First-principles data

| Compound | System | Functional | Remark | Result |
|---|---|---|---|---|
| hydroxylated (-111) face of monoclinic-phase HfO₂ bearing 2.3 terminal and 2.3 bridging OH groups per square nanometer | surface O atom (bonded to H and Hf, and to Sn of the adsorbate; 0.1 Å above the adsorbate-free surface's top heavy atom) beside reacted Sn(NMe2)4 (turned into C8H25N4Sn (with H from the slab, on Hf and O)), coverage 0.76 × 10¹⁴ cm⁻² | r²SCAN ΔSCF on r²SCAN+rVV10 geometries | its lab check passed, but had no case like this; other products may be lower | BE(O 1s) relative to E_vac of the surface prior to adsorption (single-line experimental calibration) 537.36 eV; O 1s core-level shift with respect to the substrate line 2.15 eV; O 1s XPS shift due to initial-state effects, measured from the substrate's own peak 1.29 eV; O 1s XPS shift due to final-state effects, measured from the substrate's own peak 0.86 eV |
| amorphous In-Zn oxide (In:Zn = 1:3) | O atom (bonded to 4 Zn; 3.72 Å from the defect) at an O vacancy holding two H (charge 0; as two H on metals; the missing O was bonded to 2 In and 2 Zn; nearest metals Zn at 1.9 Å, Zn at 2.3 Å, In at 2.4 Å, In at 2.6 Å and Zn at 2.7 Å) | LAK on r²SCAN geometries | such values missed their lab check; a learned potential made the glass; includes a lasting rearrangement of the glass | C_Q (e²qQ/h) of ¹⁷O -0.42 MHz |
| isolated K⁰–Cu⁰ atom pair | head-on approach along the lowest potential curve found, at the stated c.m. energy | scalar-relativistic MP2 | not checked against measurements | distance of closest approach at 1 eV 1.871 Å; distance of closest approach at 3 eV 1.687 Å; distance of closest approach at 10 eV 1.431 Å; distance of closest approach at 30 eV 1.194 Å; distance of closest approach at 100 eV 0.926 Å; distance of closest approach at 300 eV 0.704 Å |
| gas-phase reaction ZrCl3(OiPr) → ZrCl3 + OiPr | - | a collision-limit estimate on r²SCAN-D4//PBE0-D3(BJ) | not checked against measurements | upper-limit estimate of log10(k_∞ / s⁻¹) at T = 200 °C -34.4; upper-limit estimate of log10(k_∞ / s⁻¹) at T = 300 °C -25.2; upper-limit estimate of log10(k_∞ / s⁻¹) at T = 400 °C -18.7 |
| gaseous RhS2 | name: rhodium disulfide | ωB97M-V//ωB97X-D3(BJ) | not checked against measurements; unsure, as CCSD(T) disagrees; a ground state's spin is unsure; a species has a lower, rearranged form | adiabatic ionization potential with rearrangement of the cation 6.68 eV |
| Si dangling bond (backed by two Si and one O) with Sb in place of the Si near the interface of HfO2 on Si(001) | in the silicon, 0.5 Å away from interface 1 with HfO₂, top (001) face | TASK | one site in one model; a metastable level in HSE06; the same calculation in HSE06 missed its lab check | E_t − E_v (0/-1), Si 0.89 eV; E_t − E_v (-1/-2), Si 1.00 eV |
| oxygen vacancy near the a-SiO₂/a-InGaZnO₄ interface (model 2) | 2.1 Å into the amorphous InGaZnO4 from interface 2, total charge 0, reaction: the O vacancy + H2 → 2 H on its cations | r²SCAN + harmonic transition-state theory | one path at one site in one model; the H2 is bound to the site; only H's modes are counted, with one too many at the saddle; no tunnelling; not checked against measurements | H/D KIE for the reverse step at 125 °C 1.2; H/D KIE for the reverse step at 400 °C 1.0 |
| the gas-phase ion-pair formation e⁻ + (CH2SiH3)2 → CH2SiH3⁺ (rearranged) + CH2SiH3⁻ + e⁻ | parent molecule: 1,4-disilabutane | r²SCAN-D4//ωB97X-D3(BJ) | not checked against measurements | thermodynamic threshold (T = 0 K) 9.46 eV |
| perovskite SrTiO3 with 4 Ca for Sr in 8 formula units | one quasi-random cell, (001) film at -1% biaxial strain, space group Pm | r²SCAN+rVV10 | not checked against measurements; the perovskite cell's tilts and polarity may come from its cation order; for one orientation of the dopants | strain energy relative to the unstrained cell 14.8 meV per formula unit |
| gas-phase reaction e + ClO → O⁺ + Cl + 2e | - | r²SCAN-D4//ωB97X-D3(BJ) | not checked against measurements | thermodynamic threshold (T = 0 K) 16.64 eV |
| a-Ta₂O₅ (4.7 OH nm⁻²) with adsorbed Mo(CO)₅ formed from Mo(CO)₆ by release of CO | reaction Mo(CO)5* + H2 → Mo(CO)4(H2)* + CO, A = 1.27 nm², P = 10 Pa | transition-state theory on r²SCAN+rVV10 | not checked against measurements; one patch of a glass that a learned potential made; the adsorbed and transition states count from slightly different forms of the surface; the ligand could probably leave far faster unaided; the reference surface relaxed to a lower form; the saddle may be that of another motion; the slab has a lower form | log₁₀ of the net reaction rate per surface site (s⁻¹) at 150 °C, side reactions ignored -6.3; log₁₀ of the net reaction rate per surface site (s⁻¹) at 250 °C, side reactions ignored -4.0; log₁₀ of the net reaction rate per surface site (s⁻¹) at 350 °C, side reactions ignored -2.4; log₁₀ of the net reaction rate per surface site (s⁻¹) at 450 °C, side reactions ignored -1.2 |
| the C11b MoSi2(110) / about 5 Å of melt-quenched TaN / C11b MoSi2(110) junction | the lowest in energy of 3 small samples, listed from the bottom up, close-packed rows parallel | PBEsol + Landauer transport | the same calculation in r2SCAN missed its lab check on sharp joins of pure metals; a learned potential made the glass; sensitive to the cell, as the crystal has few channels | resistance-area product 22.1 fΩ m²; mean electron reflectivity 73.0 %; Landauer conductance per unit area 0.03301 ×10¹⁵ S/m² |